{"formula": "reaction Zr(CH3NCH2)* → Zr* + CH3NCH2* on Si-terminated ZrSi2(021) (axes c < a < b)", "xc": "RPBE//rev-vdW-DF2", "remark": "this method puts whole depositions too far uphill", "reaction energy at infinite separation of the adsorbed species [eV]": 0.52}
{"formula": "amorphous Al2O3 with 7.2 OH per nm²", "case": "reaction OH* + ethanedithiol → C2H5S2* + H2O (ethanedithiol = 1,2-ethanedithiol), 1.11 nm² cell", "xc": "rev-vdW-DF2//r2SCAN+rVV10", "remark": "not checked against measurements; one patch of a glass that a learned potential made; the slab has a lower form", "reaction energy to the adsorbed products, relative to the separated reactants [eV]": -0.67, "energy of the separated products relative to the separated reactants [eV]": -0.15, "ΔE_des (gaseous product) [eV]": 0.52}
{"formula": "clean Cu(111)", "case": "reaction [C2H5S]* + HfCp(NMe2)3 → NMe2* + [C2H5S]Hf(C5H5)(NMe2)2 (HfCp(NMe2)3 = (cyclopentadienyl)tris(dimethylamido)hafnium) at a full inhibitor layer of ethanethiol (bound by EtSH → C2H5S* + ½ H2; 6.1 per nm²), less one molecule per cell,, 1.48 nm² supercell", "xc": "r2SCAN+rVV10", "remark": "not checked against measurements; the separated products may be too high", "energy of the separated products relative to the separated reactants [eV]": 1.23}
{"formula": "clean Mo(110)", "case": "reaction MoO2Cl2 → MoO2Cl* + Cl* at a full inhibitor layer of trimethoxy(phenyl)silane (bound by SiPh(OMe)3 → SiC9H13O3* + ½ H2; 1.3 per nm²), 1.54 nm² supercell", "xc": "rev-vdW-DF2//r2SCAN+rVV10", "remark": "not checked against measurements", "reaction energy to the adsorbed products, relative to the separated reactants [eV]": -4.66}
{"formula": "the reaction Ir(Me-amd)(CO)* → Ir(Me-amd)* + CO* on Si-terminated IrSi(011) (axes b < a < c)", "case": "Me-amd: N,N'-dimethylacetamidinate", "xc": "rev-vdW-DF2", "remark": "this method puts whole depositions too far uphill", "reaction energy at infinite separation of the adsorbed species [eV]": 0.57}
{"formula": "a-SiO2 with a surface OH coverage of 4.1 per nm²", "case": "reaction O-H* + MoCl5 → O-MoCl4* + HCl at a full inhibitor layer of bis(dimethylamino)dimethylsilane (bound by SiMe2(NMe2)2 + H* → SiC4H12N* + C2H7N; 2.1 per nm²), 1.45 nm² supercell", "xc": "HSE06-D3(BJ)//r2SCAN+rVV10", "remark": "not checked against measurements; one patch of a glass that a learned potential made; the slab has a lower form", "energy of the separated products relative to the separated reactants [eV]": 0.25}
{"formula": "H/Si(001)-(2×1), H-covered everywhere but the reaction site", "case": "reaction SiH2CH3* + H* → SiH2* + CH4(g) (elimination from an adsorbed fragment; the group's CH3 leaves with the other site's H) at the two atoms of one dimer (Si-SiH2CH3 and Si-H), 2.36 nm² surface cell", "xc": "RPBE//r2SCAN+rVV10", "remark": "not checked against measurements; the path's product lies well above the lowest", "reaction energy to the separated products [eV]": 2.04, "reaction energy ΔE before by-product desorption, products adsorbed [eV]": 2.08, "desorption energy of the volatile product [eV]": -0.04}
{"formula": "hydrogen transfer from CH2OH* to the Sc/Si-terminated ScSi(010) surface (c < a < b axis convention) to give HCHO* and H*", "xc": "r2SCAN+rVV10//rev-vdW-DF2", "remark": "not checked against measurements", "reaction energy at infinite separation of the adsorbed species [eV]": -0.74}